{"compound": "La2VAlO6", "space_group": "P4/mmm", "method": "GGA-PBEsol", "remark": "without LO-TO splitting", "highest Γ-point phonon frequency [cm⁻¹]": 747}
{"compound": "VNi", "space_group": "Pmma", "method": "SevenNet-0 (machine-learned potential)", "remark": "without LO-TO splitting", "highest Γ-point phonon frequency [cm⁻¹]": 240}